DFT results

Within DFT (PBEsol), WIn6O12 [R-3] is found to have a ρ_calc of 7.55 g/cm³ and an E_hull (compound itself excluded from the hull) of 16 meV per atom.